Calculated properties

With PBEsol0, we obtain for RbCrS₂ (R3m, #160) (remark: doubtful: the step to a band edge, which was taken from another method's bands, may not hold here) a theoretical electronic band gap of 3.1 eV.

Calculations on Mg₃TaNb₂Pt₆ (Cmmm, #65) with r2SCAN yield an average distance from Nb to its 12 nearest neighbors of 2.832 Å.